Computed values

According to MACE-MPA-0 (machine-learned potential), alpha-quartz GeO2 [P3121] has a relative energy E_rel (reference: Pbcn structure) of -40.85 meV atom⁻¹.
At the DFT-PBE level, corundum-type In2O3 [R-3c] shows a relative energy E_rel (reference: Pbcn structure) of -20.31 meV atom⁻¹.
At the SevenNet-0 (machine-learned potential) level, high-temperature clinoenstatite (MgSiO3) [C2/c] shows a relative energy E_rel (reference: Pbcn structure) of 1.09 meV atom⁻¹.
At the DFT-PBE level, anatase TiO2 [I41/amd] (remark: doubtful: it includes the strain energy of another functional's geometry) shows a relative energy E_rel (reference: Pbcn structure) of -27.51 meV atom⁻¹.
At the rigid-ion Morse (force field) level, m-ZrO2 shows a relative energy E_rel (reference: Pbcn structure) of 58.91 meV atom⁻¹.